Within HSE06, a scandium-for-silicon substitution in α-quartz SiO2 [#154] (μ_tot(q = +1) = 2 μB, μ_tot(q = 0) = 1 μB, q = +1 in a metastable atomic configuration) (remark: the same atoms are lower as another defect; the carrier changes its orbital on the way; from an extrapolated curve; such barriers missed their lab check, and real ones can be far lower) is found to have a ΔE_b for hole capture, q = 0 (classical, from potential energy curves along the configuration coordinate) of 0.12 eV and a hole capture barrier from Marcus theory (initial charge state 0) of 0.12 eV.
Within HSE06, a silver-for-gallium substitution in InGaZnO4 [#10] (ordered-cation model, N↑ − N↓ equivalent to 0 μB at q = 0 and 1 μB at q = -1) (remark: such barriers missed their lab check, and real ones can be far lower) is found to have an E_b,n (classical, CC diagram, q = 0 before capture) of 0.06 eV, a Marcus activation energy for electron capture by the defect in charge state 0 of 0.08 eV, a ΔE_b for hole capture, q = -1 (classical, from potential energy curves along the configuration coordinate) of 0.15 eV and a hole capture barrier from Marcus theory (initial charge state -1) of 0.10 eV.
Within HISS, a cadmium-for-aluminum substitution in AlN (μ_tot(q = +1) = 2 μB, μ_tot(q = 0) = 1 μB) (remark: from an extrapolated curve; such barriers missed their lab check, and real ones can be far lower) is found to have a ΔE_b for hole capture, q = 0 (classical, from potential energy curves along the configuration coordinate) of 0.00 eV.
An interstitial molybdenum atom in monoclinic HfO2 (μ_tot(q = -3) = 1 μB, μ_tot(q = -4) = 0 μB) was studied in DD-r²SCAN (remark: one charge is never the lowest (negative U); such barriers missed their lab check, and real ones can be far lower), where its E_b,n (classical, CC diagram, q = -3 before capture) equals 0.14 eV and its Marcus activation energy for electron capture by the defect in charge state -3 equals 0.09 eV.
Within HISS, an indium vacancy in InP (μ_tot(q = -2) = 1 μB, μ_tot(q = -3) = 0 μB) (remark: such barriers missed their lab check, and real ones can be far lower) is found to have an E_b,n (classical, CC diagram, q = -2 before capture) of 0.00 eV, a Marcus activation energy for electron capture by the defect in charge state -2 of 0.00 eV and a hole capture barrier from Marcus theory (initial charge state -3) of 0.36 eV.
The vacancy–hydrogen complex (V_O–H_i) in ZnO (μ_tot(q = +3) = 0 μB, μ_tot(q = +2) = 1 μB, q = +2 in a metastable atomic configuration) was studied in DD-r²SCAN (remark: one charge is never the lowest (negative U); the pair isn't bound at some charges; such barriers missed their lab check, and real ones can be far lower), where its ΔE_b for hole capture, q = +2 (classical, from potential energy curves along the configuration coordinate) equals 0.23 eV.
Within HSE06, an iron-for-aluminum substitution in α-Al2O3 (μ_tot(q = +1) = 4 μB, μ_tot(q = 0) = 5 μB, q = +1 in a metastable atomic configuration) (remark: the carrier changes its orbital on the way; from an extrapolated curve; such barriers missed their lab check, and real ones can be far lower) is found to have a ΔE_b for hole capture, q = 0 (classical, from potential energy curves along the configuration coordinate) of 0.00 eV.
A carbon-for-nitrogen substitution in β-Si3N4 (N site surrounded by 3 Si atoms averaging 1.74 Å away, m_tot(q = 0) = 1 μB, m_tot(q = -1) = 0 μB, q = 0 not in its ground-state configuration) was studied in HSE06 (remark: from an extrapolated curve; such barriers missed their lab check, and real ones can be far lower), where its ΔE_b for hole capture, q = -1 (classical, from potential energy curves along the configuration coordinate) equals 0.53 eV.
Within HISS, a rhenium-for-zirconium substitution in monoclinic ZrO2 (μ_tot(q = +2) = 1 μB, μ_tot(q = +1) = 2 μB) (remark: such barriers missed their lab check, and real ones can be far lower) is found to have an E_b,n (classical, CC diagram, q = +2 before capture) of 1.70 eV and a Marcus activation energy for electron capture by the defect in charge state +2 of 1.80 eV.
An interstitial tungsten atom in GaN (μ_tot(q = +4) = 0 μB, μ_tot(q = +3) = 1 μB, q = +3 in a metastable atomic configuration) was studied in DD-r²SCAN (remark: the carrier changes its orbital on the way; from an extrapolated curve; such barriers missed their lab check, and real ones can be far lower), where its E_b,n (classical, CC diagram, q = +4 before capture) equals 0.34 eV.
The magnesium–vacancy complex (Mg_Si–V_C) in 4H-SiC [#186] (on the hexagonal site of C and the quasi-cubic site of Si, magnetic moment 1 μB at charge -1 and 0 μB at charge -2, metastable configuration at charge -1) was studied in HISS (remark: such barriers missed their lab check, and real ones can be far lower), where its E_b,n (classical, CC diagram, q = -1 before capture) equals 0.00 eV and its Marcus activation energy for electron capture by the defect in charge state -1 equals 0.00 eV.
An arsenic-for-oxygen substitution in beta-Ga2O3 [#12] (O site surrounded by 4 Ga atoms averaging 2.01 Å away, m_tot(q = +3) = 0 μB, m_tot(q = +2) = 1 μB, q = +2 not in its ground-state configuration) was studied in HSE06 (remark: it has rearranged away from the named sites; one charge is never the lowest (negative U); from an extrapolated curve; such barriers missed their lab check, and real ones can be far lower), where its E_b,n (classical, CC diagram, q = +3 before capture) equals 0.14 eV and its Marcus activation energy for electron capture by the defect in charge state +3 equals 0.15 eV.
Within r2SCAN, Nb on Ge's site in diamond-cubic Ge [Fd-3m] (net spin 1 μB at charge 0 and 2 μB at charge -1) (remark: one charge would lose its carrier to a band; such barriers missed their lab check, and real ones can be far lower) is found to have an E_b,n (classical, CC diagram, q = 0 before capture) of 1.54 eV, a Marcus activation energy for electron capture by the defect in charge state 0 of 1.67 eV, a ΔE_b for hole capture, q = -1 (classical, from potential energy curves along the configuration coordinate) of 0.02 eV and a hole capture barrier from Marcus theory (initial charge state -1) of 0.01 eV.
Within DD-r²SCAN, a tungsten-for-hafnium substitution in HfZrO4 [#7] (μ_tot(q = +2) = 0 μB, μ_tot(q = +1) = 1 μB) (remark: the host also self-traps holes; such barriers missed their lab check, and real ones can be far lower) is found to have a ΔE_b for hole capture, q = +1 (classical, from potential energy curves along the configuration coordinate) of 1.61 eV and a hole capture barrier from Marcus theory (initial charge state +1) of 1.37 eV.
A vacancy of Si next to a vacancy of Si in diamond cubic Si [Fd-3m] (net spin 0 μB at charge 0 and 1 μB at charge -1) was studied in HSE06 (remark: may be a broken-symmetry spin state; the spin is unsure; from an extrapolated curve; such barriers missed their lab check, and real ones can be far lower), where its E_b,n (classical, CC diagram, q = 0 before capture) equals 0.08 eV and its ΔE_b for hole capture, q = -1 (classical, from potential energy curves along the configuration coordinate) equals 0.51 eV.
Within HISS, a phosphorus-for-silicon substitution in hafnon (HfSiO4) (μ_tot(q = +1) = 0 μB, μ_tot(q = 0) = 1 μB) (remark: one charge is never the lowest (negative U); the carrier changes its orbital on the way; from an extrapolated curve; such barriers missed their lab check, and real ones can be far lower) is found to have an E_b,n (classical, CC diagram, q = +1 before capture) of 0.57 eV, a Marcus activation energy for electron capture by the defect in charge state +1 of 0.55 eV and a hole capture barrier from Marcus theory (initial charge state 0) of 1.27 eV.